DFT results

Task: estimate the DFT-r2SCAN result for rhombohedral Li2 Mg1 Mn3 O8 in R-3m.
Answer: D_calc 4.02 g/cm³ and cohesive energy 4.95 eV atom⁻¹